DFT results

monoclinic ZrGeSi2O8 [P2/m] by DFT (PBEsol) => calculated smallest valence-to-conduction band gap at the same k-point 1.337 eV